Computed values

1. thermal ALD of Ni on Ni(111) from Ni(dmap)2, then H2O, doses: 10 Pa for 2 s then 100 Pa for 10 s, with 5 s purges, dmap: 1-dimethylamino-2-propoxide: a mean-field microkinetic model on r2SCAN+rVV10//rev-vdW-DF2 (worse than guessing on published processes) (remark: this model missed its lab check; the model has no sink for the precursor's carbon, so any that stays limits growth; self-limited growth, with solid C favoured; the cycles swing, perhaps falsely, and their mean is taken) net growth per cycle of nickel at a deposition temperature of 200 °C 0.22 atoms/nm²
2. NiSi deposited by thermal ALD on Ni/Si-terminated NiSi(010) (axes b < a < c), Ni(CH2CHCH2)Cp then SiH₃N(CH₃)₂, doses: 10 Pa for 2 s then 100 Pa for 10 s, with 5 s purges: a mean-field microkinetic model on RPBE//rev-vdW-DF2 (worse than guessing on published processes) (remark: this model missed its lab check; growth from the precursor alone may be false; the precursor already loosens a ligand as it lands; the model has no sink for the precursor's carbon, so any that stays limits growth; saturation is unsure, as dense layers rebuild the surface; no growth of NiSi, with solid C favoured; that may be false, as this functional puts deposition too far uphill; not yet steady; a gap in growth may be false, as a full layer can jam in the model) net growth per cycle of nickel at a deposition temperature of 100 °C 0.061 atoms/nm², net growth per cycle of silicon at a deposition temperature of 100 °C 0.069 atoms/nm²